Simulation summary

Crystal	Symmetry	Functional	v$_t$ (polycrystal) [km s⁻¹]	Debye temperature Θ$_D$ from the average sound velocity [K]
ScGa2Al2N5	P-1	PET-OMat-S+D3(BJ) (machine-learned potential)	5.183	810.2
tetragonal ordered AlP$_{0.25}$As$_{0.75}$	#115	GGA-PBEsol	3.475	409.2
In2YAlN4	Cm	GGA-PBE	3.026	408.1
monoclinic PbSbS$_2$Br	#12	r²SCAN+rVV10	1.500	164.6